Computed values

gaseous AlMe(NiPr2), name: (diisopropylamido)(methyl)aluminium
functional: ωB97X-D3(BJ)
Al–C distance (center to ligand): 1.975 Å
Al–N distance: 1.796 Å
C–Al–N angle: 117 degrees

reactant complex of the gas-phase insertion Al(CH3CH(CH3)O)(CH3)2 + SiH2 → Al(CH3CH(CH3)O)(SiH2CH3)(CH3), spin multiplicity 1
functional: ωB97X-D3(BJ)
Al–C distance (bond broken in the reaction): 1.97 Å
Mayer bond order of the Al–C bond broken in the reaction: 1.08
r(Al–Si) for the bond made in the reaction: 2.59 Å
MBO(Al–Si) for the bond formed during the reaction: 0.43
r(Si–C) for the bond made in the reaction: 3.63 Å
MBO(Si–C) for the bond formed during the reaction: 0.00

the product complex of the gas-phase ligand exchange Ga(CH3)3 + AlI3 → Ga(CH3)2I + Al(CH3)I2, singlet
functional: ωB97X-D3(BJ)
r(Al–C) for the bond made in the reaction: 1.93 Å
MBO(Al–C) for the bond formed during the reaction: 1.17

transition state for Al(CH3)3 + B(OH)(OSiH3)2 → Al(OB(OSiH3)2)(CH3)2 + CH4 in the gas phase, singlet path; second reactant: a molecular model of boron's hydroxyl; surface modeled: silica
functional: ωB97X-D3(BJ)
length of the Al-C bond being cleaved: 2.11 Å
Al–C Mayer BO (bond being broken): 0.72
length of the H-O bond being cleaved: 1.16 Å
H–O Mayer BO (bond being broken): 0.45
incipient Al–O bond distance: 1.92 Å
Mayer bond order between the bond-forming Al and O atoms: 0.54

reactant complex of the gas-phase ligand exchange Ir(C2H4)2Cp + AlCl3 → Ir(C2H4)2Cl + AlCpCl2, spin multiplicity 1
functional: ωB97X-D3(BJ)
r(Al–C) for the bond made in the reaction: 2.94 Å
MBO(Al–C) for the bond formed during the reaction: 0.07

the reactant complex of the gas-phase reaction Al(CH3CH(CH3)O)(CH3)2 + cyclo[CH2SiH2CH2SiH2] → Al(CH2SiH2CH2SiH2CH3)(CH3CH(CH3)O)(CH3), singlet; second reactant: a molecular model of a carbosilane ring of two Si; surface modeled: a low-k organosilicate
functional: ωB97X-D3(BJ)
Al–C distance (bond broken in the reaction): 1.95 Å
Mayer bond order of the Al–C bond broken in the reaction: 1.11
Si–C distance (bond broken in the reaction): 1.87 Å
Mayer bond order of the Si–C bond broken in the reaction: 1.07
r(Al–C) for the bond made in the reaction: 3.68 Å
MBO(Al–C) for the bond formed during the reaction: 0.00

intermediate of the gas-phase ligand exchange RuCp2 + AlCl3 → RuCpCl + AlCpCl2, total spin 0, having both the existing and the new bonds
functional: ωB97X-D3(BJ)
r(Al–C) for the bond made in the reaction: 2.05 Å
MBO(Al–C) for the bond formed during the reaction: 0.87

exit-channel complex of the gas-phase Ga(CH3)3 + Al(C2H5)3 → Ga(C2H5)(CH3)2 + Al(C2H5)2(CH3) ligand exchange, spin multiplicity 1
functional: ωB97X-D3(BJ)
r(Al–C) for the bond made in the reaction: 2.13 Å
MBO(Al–C) for the bond formed during the reaction: 0.61

exit-channel complex of the gas-phase Ga(CH3)3 + AlH(CH3)2 → GaH(CH3)2 + Al(CH3)3 ligand exchange, spin multiplicity 1
functional: ωB97X-D3(BJ)
r(Al–C) for the bond made in the reaction: 1.95 Å
MBO(Al–C) for the bond formed during the reaction: 1.11

gaseous AlMe(OiPr)⁻, singlet, anion of: isopropoxo(methyl)aluminium
functional: ωB97X-D3(BJ)
Al–C distance (center to ligand): 2.036 Å
Al–O distance: 1.796 Å
C–Al–O angle: 97 degrees

first-order saddle point on the gas-phase potential energy surface for Al(CH3)3 + Si(NH2)4 → Al(CH3)2(NH2) + Si(CH3)(NH2)3, singlet path; second reactant: a molecular model of an amino group; surface modeled: silicon nitride
functional: ωB97X-D3(BJ)
length of the Al-C bond being cleaved: 2.08 Å
Al–C Mayer BO (bond being broken): 0.68
length of the Si-N bond being cleaved: 1.92 Å
Si–N Mayer BO (bond being broken): 0.78
incipient Al–N bond distance: 1.93 Å
Mayer bond order between the bond-forming Al and N atoms: 0.64

reactant complex of the gas-phase protolysis Al(CH3CH(CH3)O)(CH3)2 + HCOOH → Al(CH3CH(CH3)O)(HCOO)(CH3) + CH4, spin multiplicity 1
functional: ωB97X-D3(BJ)
Al–C distance (bond broken in the reaction): 2.00 Å
Mayer bond order of the Al–C bond broken in the reaction: 0.95
H–O distance (bond broken in the reaction): 0.99 Å
Mayer bond order of the H–O bond broken in the reaction: 0.88
r(Al–O) for the bond made in the reaction: 2.00 Å
MBO(Al–O) for the bond formed during the reaction: 0.45

gaseous Al(CH3O)(CH3)2
functional: PBE0-D3(BJ)
central Al to ligand C bond distance: 1.952 Å
central Al to ligand O bond distance: 1.697 Å
IAO partial charge of the central Al atom: 1.27 e
Bader charge of the central Al atom: 2.36 e

product complex of the gas-phase ligand exchange Ru(C2H5)Cp(CO)2 + AlI3 → RuCpI(CO)2 + Al(C2H5)I2, spin multiplicity 1
functional: ωB97X-D3(BJ)
r(Al–C) for the bond made in the reaction: 1.95 Å
MBO(Al–C) for the bond formed during the reaction: 1.08

an intermediate of the gas-phase reaction Al(CH3)3 + Si(OH)3(Si(OH)3) → Al(Si(OH)3)(CH3)2 + Si(OH)3(CH3), singlet, whose only reacting bonds are the old Si-Si and the new Si-C; second reactant: a molecular model of an oxygen vacancy, which is an Si-Si bond; surface modeled: silica
functional: ωB97X-D3(BJ)
Al–C distance (bond broken in the reaction): 4.26 Å
Mayer bond order of the Al–C bond broken in the reaction: 0.00
bond length d_Si–Si of the cleaving bond: 2.43 Å
breaking Si–Si bond order from Mayer analysis: 0.89
r(Al–Si) for the bond made in the reaction: 3.03 Å
MBO(Al–Si) for the bond formed during the reaction: 0.03

the transition state of the gas-phase ligand exchange Ni(CH2CHCH2)Cp + AlCl3 → NiCpCl + Al(CH2CHCH2)Cl2, singlet path, step 1 of 2
functional: ωB97X-D3(BJ)
remark: spin-contaminated
r(Al–C) for the bond made in the reaction: 2.10 Å
MBO(Al–C) for the bond formed during the reaction: 0.66